Computed values

Zr6CN5 in P-3m1, S substituting for N (site 2 of 3), 5% S by DFT-r2SCAN → DOS within ~0.4 eV of EF 0.302 states/eV per atom
Si2GeC in P3m1 by DFT-PBE → DOS within ~0.4 eV of EF 0.213 states/eV per atom
SnGe in P63mc by DFT-PBEsol → DOS within ~0.4 eV of EF 0.084 states/eV per atom
MoWN2 in P-6m2, Sn at the Mo position (SnMo) (site 1 of 2), 11.1% Sn doping by r2SCAN+rVV10 → DOS within ~0.4 eV of EF 0.397 states/eV per atom
TaMoS4 in P-6m2, Br at the S position (BrS) (next to 3 Mo), 1/16 substitution by vdW-DF-C09 → DOS within ~0.4 eV of EF 0.406 states/eV per atom
OsFeSb3As in Pm by DFT-PBEsol → DOS within ~0.4 eV of EF 0.442 states/eV per atom
ZrTiN2 in P2/m, Hf at the Zr position (HfZr) (site 3 of 3), 25% Hf doping by DFT-PBEsol → DOS within ~0.4 eV of EF 0.374 states/eV per atom
Ag in Fm-3m by DFT-PBEsol (remark: doubtful) → DOS within ~0.4 eV of EF 0.265 states/eV per atom